First-principles data

Crystal & Symmetry & Theory & Result \\
\hline
ThCr2Si2-type Co$_{2}$NpSi$_{2}$ & - & GGA-PBE & density 9.36 g/cm³; energy above competing phases -48 meV/atom; cohesive energy 5.40 eV/atom; states at Fermi level 1.52 per eV per atom \\
Ga$_{2}$SrSe$_{4}$ & Cccm & GGA-PBE & density 4.62 g/cm³; energy above competing phases -47 meV/atom; cohesive energy 3.54 eV/atom \\
Sb2SeS2 & Pnma & r²SCAN+rVV10 & density 4.89 g/cm³; energy above competing phases 2 meV/atom; cohesive energy 3.20 eV/atom \\
CaCo2P2 & I4/mmm & GGA-PBE & density 5.13 g/cm³; energy above competing phases -56 meV/atom; cohesive energy 4.65 eV/atom; states at Fermi level 0.52 per eV per atom \\
AlZr$_{2}$N MAX phase & - & r²SCAN & density 5.66 g/cm³; energy above competing phases 51 meV/atom; cohesive energy 6.14 eV/atom; states at Fermi level 0.37 per eV per atom \\
MoTlCl$_{4}$ & Cmcm & r²SCAN+U+rVV10 & density 4.39 g/cm³; energy above competing phases 88 meV/atom \\
K$_{2}$Mo$_{2}$O$_{5}$(C$_{2}$O$_{4}$)$_{2}$·2H$_{2}$O & P2$_{1}$/c & r²SCAN+U+rVV10 & density 2.77 g/cm³; energy above competing phases 95 meV/atom \\
GeS2Br6F6 & R-3m & r²SCAN+D4 & density 3.29 g/cm³; energy above competing phases 11 meV/atom \\